clean GaN(10-10) surface, F atom (bonded to Si, and to Ga of the surface; F-Si 1.92 Å, F-surface Ga 1.92 Å) of intact adsorbed SiF4, surface concentration Γ = 1.01 nm⁻²; r2SCAN ΔSCF on r2SCAN+rVV10 geometries (remark: its lab check passed, but had no case like this; partly dissociated, with a bond stretched by over 18%); F 1s BE (vs. E_vac of the adsorbate-free surface, one-point calibration to experiment) 690.61 eV
RuOF4 + HBr → Ru(OH)BrF4 (addition, gas phase); r2SCAN-D4//ωB97X-D3(BJ) (remark: not checked against measurements; spin-contaminated); enthalpy of reaction at 298 K -15.6 kJ/mol